Simulation summary

| crystal | space group | system | functional | remark | result |
|---|---|---|---|---|---|
| CaSb<sub>2</sub>F<sub>12</sub> | C2, #5 | - | r²SCAN+rVV10 and r²SCAN | signs depend on the cell's orientation | piezoelectric constant d14 11.8 pC/N; piezoelectric constant d16 15.0 pC/N; piezoelectric constant d21 7.5 pC/N; piezoelectric constant d22 -6.9 pC/N; piezoelectric constant d23 -0.8 pC/N; piezoelectric constant d25 -9.3 pC/N |
| Ba<sub>2</sub>CaAl<sub>2</sub>P<sub>4</sub> (barium calcium aluminum phosphide) | C2/m, #12 | evaluated at temperature T = 600 K | r²SCAN+rVV10 | - | phonon thermal conductivity (κ<sub>ph</sub>) 1.9 W m⁻¹ K⁻¹; κ<sub>lat</sub> without phonon-isotope scattering 1.9 W m⁻¹ K⁻¹; κ<sub>lat</sub> (grain size 100 nm) 1.5 W m⁻¹ K⁻¹; lattice thermal diffusivity (D<sub>lat</sub>) 1.2 mm²/s; heat capacity at constant volume (C<sub>v</sub>) 1.63 MJ/(m³ K); heat-capacity-weighted mean anharmonic linewidth relative to frequency (%) 2.9 |